Computed values

HSE06@PBE gives a Se-on-Cl substitution (Se_Cl) (site 2 of 4) in BaCl2F2Mg (#8) (substituted fraction x = 1/8) a calculated widest DOS gap near the Fermi level EF of 3.438 eV, a calculated occupied-unoccupied gap of 1.704 eV, a net spin magnetization integrated over the cell of 1 μB and a largest on-site spin moment of 0.308 μB. LAK predicts that Ga4SbAs2P (P-42m) has a volume per atom of 24.8 Å^3/atom. AM05 gives omega-phase Zr(0001) (film 11.4 angstroms in thickness) a DOS within ~0.2 eV of EF of 1.155 states/eV per atom. PET-OMat-S (machine-learned potential) gives Al4InP5 (#160) a volume per atom of 21.9 Å^3/atom. GGA-PBE predicts that a sheet of WMoO4 (Cm) (1 layer) has an ionization potential of 6.66 eV. r²SCAN predicts that a neutral Cu interstitial in CuAlSnO4 (Imma) (28-atom cell) (remark: doubtful) has a DOS within ~0.4 eV of EF of 0.160 states/eV per atom and a spin polarisation near the Fermi level of -58.88 %. GGA-PBEsol gives RuIr3O8 (Cmmm) a DOS within ~0.4 eV of EF of 0.493 states/eV per atom. GGA-PBEsol predicts that GaO3Y (#161) has a bulk modulus B of 146 GPa.